Q: What does rev-vdW-DF2 give for the sublimation Al2(OSiMe3)2Cl4(s) → Al2(OSiMe3)2Cl4(g) (molecular crystal, space group P21/c, Z = 2 in the primitive cell) (remark: this method missed its lab check on differences between like compounds; this functional's sublimation energies depend on the pseudopotentials)?
A: The E$_{sub}$ (no ZPE or thermal corrections) is 113.4 kJ mol⁻¹, the Δ$_{sub}$H at 298 K is 108.6 kJ mol⁻¹, the static sublimation energy without molecular relaxation is 115.9 kJ mol⁻¹ and the energy change on relaxing an isolated molecule from its crystal geometry is -2.6 kJ mol⁻¹.